Task: estimate the DFT-PBEsol result for Zn4OTe3 (P-43m) ((001) in-plane biaxial strain of +3%) (remark: without LO-TO splitting).
Answer: highest optical phonon frequency at Γ 325 cm-1

Q: What does MACE-MPA-0 (machine-learned potential) give for Au2IrIn3 (P4/mmm) (in the Mg3IrAu2 lattice) (remark: without LO-TO splitting)?
A: The highest optical phonon frequency at Γ is 202 cm-1.

Task: estimate the r2SCAN+D3(BJ) result for PtSnS2TeSe (C2/m) (remark: without LO-TO splitting).
Answer: highest optical phonon frequency at Γ 313 cm-1

Task: estimate the DFT-PBEsol result for TiAuAgCs2S4 (C222) (at 1.5 GPa) (remark: without LO-TO splitting).
Answer: highest optical phonon frequency at Γ 408 cm-1